Calculated properties

With PET-OMat-S (machine-learned potential), we obtain for Zn₅Cd₃Hg₂Se₂Te₈ in #6 a G_Hill of 17.09 GPa, a modulus of elasticity (Hill average) of 44.78 GPa, a highest zone-center phonon frequency of the computed cell of 196.3 cm⁻¹, a ΔH_mix relative to Cd₄HgSeTe₄ (R3m) and Zn₄HgSeTe₄ (R3m) of 2.943 meV/atom, an isotropic Poisson ratio (VRH) of 0.310 and a vL (polycrystal) of 3.248 km/s.